We ran PET-MAD-S 1.6 (machine-learned potential) on Rh3AsP (space group I212121) (remark: doubtful: the cell and its end members may not have kept one structure) and found that its energy relative to the composition-weighted average of Rh3P2 and Rh3As2 in their P-4m2 forms is 7.265 meV per atom.